Calculated properties

At the r²SCAN+rVV10 level, the (110) surface of Cu2InGaTe2Se2 [C2] shows a surface energy of 0.5 J/m². According to r²SCAN+rVV10, Y4Ge3 [I-43d] has an elongation of the equilibrium shape of 1, a flatness of the equilibrium shape of 1, a mean surface energy of the equilibrium shape of 1.466 J/m², a formation energy of a 5 nm particle of -0.758 eV per atom and a sphericity of the equilibrium shape of 0.98. At the the study of doping limits (r²SCAN, against HSE06's band edges) level, CuAuInGaSe₄ [I4̄] shows a n-type doping limit below the conduction-band bottom of 0.39 eV and a p-type doping limit above the valence-band top of 0.09 eV. According to HSE06+D3, CuHg₂GaTe₄ [I4̄2m] has a formation energy of -0.3 eV per atom. At the HSE06 hybrid DFT level, Rb₂Ga₄O₇ [P3̄1m] shows a computed least direct gap of 4.74 eV. At the r2SCAN meta-GGA level, Sc₂HfS₄ [Cmmm] shows a formation energy of -2.1 eV per atom. According to HSE06 hybrid DFT, CaCd3Se4 [P-43m] has a computed band gap of 2.1 eV. At the HSE06 hybrid DFT level, Sr₃(BO₃)As [P6₃/mmc] shows a computed least direct gap of 3.03 eV. At the r2SCAN meta-GGA level, Hf₃TaN₂ [Cmcm] shows a net magnetic moment of 0.0 μB per atom. At the r²SCAN+U level, the (010) surface of HfVO4 [C2/m] shows an adsorption energy of H2O on a metal or metalloid ion of -1.10 eV, an adsorption energy of CO on a metal or metalloid ion of -0.51 eV and an adsorption energy of CO on a metal or metalloid ion less that of H2O of 0.60 eV. At the r2SCAN meta-GGA level, a (110) slab of UNi₄Pt [F4̄3m] shows a surface energy of 2.2 J/m². At the the study of a defect (r²SCAN+rVV10, along one configuration coordinate) level, vanadium at the C position in C₆H₁₂O [Pc] shows a width of the defect's emission band at half its height, at 300 K of 0.67 eV and a defect's Huang-Rhys factor of 8.4. At the G0W0@r²SCAN level, rorisite (calcium chloride fluoride) [P4/nmm] shows a computed least direct gap by G0W0 with spin-orbit coupling of 9.35 eV and a computed excess of the least direct gap over the band gap by G0W0 with spin-orbit coupling of 0.00 eV. At the AMSET in r²SCAN with spin-orbit coupling level, beta-sodium gallate (temperature: 300, carriers: electrons, doping: 19) shows a mobility of electrons at 300 K by AMSET of 73 cm²/(V s), a Seebeck coefficient with 10¹⁹ electrons per cm³ at 300 K by AMSET of -160 μV/K and a peak power factor with electrons at 300 K by AMSET of 2.9 μW/(cm K²). According to r2SCAN meta-GGA, a (100) slab of mercury polonide (HgPo) [Fm3̄m] has a surface energy of 0.2 J/m². According to HSE06 hybrid DFT, praseodymium orthotantalate (PrTaO₄) [P2₁/c] (remark: 4f moments left out) has a net magnetic moment of 0.0 μB per atom. At the r2SCAN meta-GGA level, GdPd [Cmcm] shows a density of 9.58 g/cm³, an energy above competing phases of -62 meV/atom, a cohesive energy of 4.91 eV/atom and a states at Fermi level of 0.66 per eV per atom. At the r²SCAN+rVV10 level, Ce₂Nd₂O₇ [Fd3̄m] shows a shear modulus of 68 GPa and a Young's modulus of 177 GPa. In experiments on Ce2Nd2O7 (C-type rare earth structure, Ia-3), the Young's modulus is 126 GPa (ceramic, 94.6% dense pellet, likely corrected to full density, sound velocity). At the r2SCAN meta-GGA level, ScHfN₂ [P6₃/mmc] (remark: the magnetic order is undecided) shows a net magnetic moment of 0.1 μB per atom. At the HSE06 hybrid DFT level, Zr4O5N2 [Cm] shows a computed least direct gap of 3.46 eV and a computed band gap with spin-orbit coupling of 3.46 eV. At the evGW0 level, InGa₂N₃ [Cmc2₁] shows a computed band gap of 2.4 eV. At the r2SCAN meta-GGA level, a (101̄1) slab of Mn₂Fe₅Al [R3̄m] shows a work function of 4.0 eV. According to r2SCAN meta-GGA, Ti2RuAl [P4/mmm] (remark: the magnetic order is undecided) has a largest atomic moment of 0.18 μB, a magnetisation of 0.00 T, a size of the spin polarisation at Fermi level of 0.00 % and a lead of parallel spins over the best other order of -2 meV per magnetic atom. At the r2SCAN meta-GGA level, Ba3Ca2Au3 [Cmcm] shows a volume of 35 Å³ per atom.